Calculations on orthorhombic Ba3SrBi2S in #71 with r2SCAN+SOC yield an effective mass of electrons of 0.24 m_e.

Calculations on a (100)-oriented tetragonal ordered Hg0.2Zn0.8Te surface in #119 (8.7 Å film) with HSEsol yield an ionization potential (IP) of 5.6 eV.

With HISS, we obtain for the (110) surface of Ti2TaBi in P4/mmm (4.9 Å film) a workfunction of 4.2 eV.

With BLYP, we obtain for tetragonal AgBiF4 in #109 (remark: doubtful) a m_h* (harmonic average over directions) of 3.531 m_e.